DFT results

Y4ScS4 (space group I4/m), indium substituting for scandium, 1 out of 4; r2SCAN+SOC; electronic DOS in a window of about ±0.4 eV centered on the Fermi energy: 0.503 states/eV per atom
Zr4Zn2O (space group P-1); DFT-PBEsol; electronic DOS in a window of about ±0.4 eV centered on the Fermi energy: 0.805 states/eV per atom